CoNiGeSi (P21), (100) surface, 4.5 Å film
functional: PBEsol
average distance from each atom to its closest neighbor: 2.254 angstrom
film thickness (nucleus to nucleus): 3.603 angstrom
minimum interatomic distance: 2.205 angstrom

SnGeO4 (0 1 0) (P21/c, monoclinic), 5.0 Å slab
functional: PBE
average distance from each atom to its closest neighbor: 1.860 angstrom
film thickness (nucleus to nucleus): 4.399 angstrom
minimum interatomic distance: 1.786 angstrom

CdZnS2 (11-20) (R3m, rhombohedral), 9.8 Å slab
functional: PBEsol
average distance from each atom to its closest neighbor: 2.360 angstrom
film thickness (nucleus to nucleus): 8.673 angstrom
minimum interatomic distance: 2.237 angstrom

O3-sodium cobalt oxide (11-20) (R-3m, rhombohedral), 8.7 Å slab
functional: PBEsol
average distance from each atom to its closest neighbor: 1.981 angstrom
film thickness (nucleus to nucleus): 7.906 angstrom
minimum interatomic distance: 1.828 angstrom

Cd3HgS2Se2 (0 1 0) (Cm, monoclinic), 6.5 Å slab
functional: PBE
average distance from each atom to its closest neighbor: 2.554 angstrom
film thickness (nucleus to nucleus): 4.775 angstrom
minimum interatomic distance: 2.476 angstrom

LaO (Fm-3m), (110) surface, 9.0 Å film
functional: PBEsol
average distance from each atom to its closest neighbor: 2.456 angstrom
film thickness (nucleus to nucleus): 7.160 angstrom
minimum interatomic distance: 2.385 angstrom

Al2BN3 (1 0 0) (Cmc21, orthorhombic), 4.5 Å slab
functional: PBE
average distance from each atom to its closest neighbor: 1.690 angstrom
film thickness (nucleus to nucleus): 2.701 angstrom
minimum interatomic distance: 1.605 angstrom

Hg2ZnS2Se (11-20) (P3m1, trigonal), 6.2 Å slab
functional: PBE
average distance from each atom to its closest neighbor: 2.453 angstrom
film thickness (nucleus to nucleus): 4.805 angstrom
minimum interatomic distance: 2.312 angstrom

TiCrP (10-10) (P-62m, hexagonal), 11.0 Å slab
functional: PBEsol
remark: doubtful
average distance from each atom to its closest neighbor: 2.369 angstrom
film thickness (nucleus to nucleus): 9.627 angstrom
minimum interatomic distance: 2.253 angstrom

SnSi3CGe3 (0 1 0) (Cm, monoclinic), 9.6 Å slab
functional: PBEsol
average distance from each atom to its closest neighbor: 2.167 angstrom
film thickness (nucleus to nucleus): 8.675 angstrom
minimum interatomic distance: 1.784 angstrom

niobium(III) nitride (NbN), (11-20)-cut slab, ~7 Å thick, outermost Nb replaced by Ta
functional: PBEsol
average distance from each atom to its closest neighbor: 2.124 angstrom
z_max − z_min of the atomic positions: 5.669 angstrom
distance from a substituted site to the nearest host atom in the film: 2.031 angstrom

MgAg2, (001)-cut slab, ~10 Å thick ({0001} of the parent hexagonal lattice), outermost Ag replaced by Al
functional: PBEsol
average distance from each atom to its closest neighbor: 2.805 angstrom
z_max − z_min of the atomic positions: 7.620 angstrom
distance from a substituted site to the nearest host atom in the film: 2.776 angstrom